DFT results

YPdGe in F-43m, (110) surface, 4.5 Å film | DFT-PBEsol (remark: doubtful: it includes the strain energy of another functional's geometry) | surface energy γ 1.2 J/m2
zirconia(1 0 0) slab in P42/nmc, No. 137, 9.0 Å slab | SevenNet-0 (machine-learned potential) | surface energy γ 1.2 J/m2; vs experimental value: ZrO2 (tetragonal, P42/nmc): mean surface energy = 0.9 J/m² (powder, nanostructure, surface enthalpy, nanocrystalline, area from XRD crystallite size, oxide melt solution calorimetry)
Ge2SSnTe2(0 1 0) slab in Cm, No. 8, 8.4 Å slab | PET-OMat-S (machine-learned potential) | surface energy γ 0.2 J/m2
Si2TiZr(1 0 0) slab in Pmn21, No. 31, 3.7 Å slab | PET-MAD-S 1.6 (machine-learned potential) | surface energy γ 1.9 J/m2
wurtzite zinc selenide(10-10) slab in P63mc, No. 186, 3.4 Å slab | DFT-PBEsol | surface energy γ 0.3 J/m2; vs experimental value: ZnSe (F-43m): surface energy = 0.6 J/m² ((110) face, fracture energy, fracture experiments)
ReTi(0 1 0) slab in Cmmm, No. 65, 18.2 Å slab | DFT-PBEsol (remark: doubtful: it includes the strain energy of another functional's geometry) | surface energy γ 2.8 J/m2
NiPd3(0 0 1) slab in C2/c, No. 15, 6.6 Å slab | DFT-r2SCAN (remark: doubtful: it includes the strain energy of another functional's geometry) | surface energy γ 1.5 J/m2
GePt2Si(1 0 0) slab in Pmn21, No. 31, 5.4 Å slab | WC (remark: doubtful: it includes the strain energy of another functional's geometry) | surface energy γ 1.6 J/m2
CdNSbSi(11-20) slab in P3m1, No. 156, 9.8 Å slab | DFT (LDA) (remark: doubtful: it includes the strain energy of another functional's geometry) | surface energy γ 0.5 J/m2
Al4TaTi(1 0 0) slab in P2/m, No. 10, 12.1 Å slab | DFT (LDA) | surface energy γ 2.0 J/m2
α-quartz germanium dioxide(0001) slab, 7.5 Å slab | WC | surface energy γ 0.9 J/m2
B3 zinc oxide(1 1 0) slab, 11.3 Å slab | Tersoff (force field) | surface energy γ 0.6 J/m2
AlInN6Sc4(0 1 0) slab in Cmmm, No. 65, 13.4 Å slab | PET-MAD-S 1.6+D3(BJ) (machine-learned potential) | surface energy γ 1.5 J/m2
CsICl2 in R-3m, (11-20) surface, 9.0 Å film | PET-MAD-S 1.6 (machine-learned potential) | surface energy γ 0.1 J/m2
B2 ruthenium aluminide(1 1 0) slab, 12.6 Å slab | WC (remark: doubtful: it includes the strain energy of another functional's geometry) | surface energy γ 2.5 J/m2
AlN3Sc2(0 0 1) slab in I4/mmm, No. 139, 13.0 Å slab | DFT-PBEsol | surface energy γ 1.1 J/m2
AlAsPTl(11-20) slab in P3m1, No. 156, 4.1 Å slab | DFT-PBEsol | surface energy γ 0.5 J/m2
Cu2NiSn(1 0 0) slab in Pmmn, No. 59, 4.3 Å slab | DFT-PBEsol | surface energy γ 1.2 J/m2
Al2Ga2InP5(1 0 0) slab in Imm2, No. 44, 3.9 Å slab | PET-OMAD-S (machine-learned potential) | surface energy γ 0.7 J/m2
CHfN2Zr2(10-10) slab in P-3m1, No. 164, 11.2 Å slab | PET-OMat-S (machine-learned potential) | surface energy γ 2.5 J/m2
B2 AlIr(1 1 0) slab in Pm-3m, No. 221, 12.7 Å slab | DFT-PBEsol | surface energy γ 2.0 J/m2
BiO6SbSr(11-20) slab in P312, No. 149, 10.9 Å slab | PBE+D3(BJ) (remark: doubtful: it includes the strain energy of another functional's geometry) | surface energy γ 1.3 J/m2
AsCe2N(11-20) slab in R-3m, No. 166, 3.8 Å slab | DFT-PBEsol | surface energy γ 1.1 J/m2
beta-tin nitride(0001) slab in P63/m, No. 176, 6.9 Å slab | DFT-PBE | surface energy γ 1.5 J/m2